Calculated properties

According to r2SCAN meta-GGA, Pt4KGe (P-6m2) has an electric field gradient V_zz at the K site of 0.76 10²¹ V/m², an asymmetry parameter of the electric field gradient at the potassium site of 0.00, a ³⁹K pure quadrupole resonance frequency of 0.55 MHz and a C_Q(³⁹K) of 1.11 MHz. At the r2SCAN meta-GGA level, AlKGe2O6 (P-31m) shows an electric field gradient V_zz at the K site of -3.08 10²¹ V/m², an asymmetry parameter of the electric field gradient at the potassium site of 0.00, a ³⁹K pure quadrupole resonance frequency of 2.25 MHz and a C_Q(³⁹K) of 4.49 MHz.